| Compound | Space group | Case | Functional | Result |
|---|---|---|---|---|
| C14H9ClF2O2S | P-1 | - | r²SCAN+rVV10 | conduction-band effective mass at 3° from [101] 2.1 m_e; me* at 19° from the (010) plane normal 23 m_e; conduction-band effective mass at 20° from [1−1−1] 36 m_e |
| PaHoN2Se | I4mm | - | r²SCAN | E_form -2.06 eV atom⁻¹ |
| calcium magnesium scandium selenide (Ca2MgScSe4) | P2/m | - | r²SCAN | Bader partial charge averaged over Ca sites 1.45 e; Bader partial charge averaged over Mg sites 1.69 e; Bader partial charge averaged over Sc sites 1.66 e; Bader partial charge averaged over Se sites -1.56 e |
| Fr2CoF6 | Fm-3m | - | r²SCAN+U | electric field gradient Vzz at F 18.0 ×10²¹ V/m²; F quadrupolar asymmetry parameter ηQ 0.15 |
| Ti2PdAl3 intermetallic | P6_3/mmc | - | r²SCAN | CIELAB lightness L* 79; CIELAB a* -2; CIELAB b* 9; C* (CIELAB color) 9 |
| YMgAg | Pnma | - | r²SCAN | electric field gradient Vzz at Y 4.76 ×10²¹ V/m²; Y quadrupolar asymmetry parameter ηQ 0.00; electric field gradient Vzz at Mg 0.64 ×10²¹ V/m²; Mg quadrupolar asymmetry parameter ηQ 0.49; Mg NQCC (absolute value) 3.07 MHz; highest pure quadrupole resonance frequency of magnesium 0.884 MHz |
| Zr2Ru3Ga2 intermetallic | C2/m | Mössbauer signal from 99Ru nuclei | r²SCAN | site-averaged isomer shift δIS (rel. to Ru metal) -0.31 mm/s |
| Ca5Ag2Au intermetallic | I4/mcm | - | r²SCAN | Drude plasma frequency 3.19 eV; rms band velocity at the Fermi level 4.18 ×10⁵ m/s; resistivity–mean free path product (ρλ) 21.7 ×10⁻¹⁶ Ω m²; minimum plasma energy ħω_p 2.96 eV; highest plasma frequency ωp in any direction 3.30 eV; ρλ product along the best axis 20.1 ×10⁻¹⁶ Ω m² |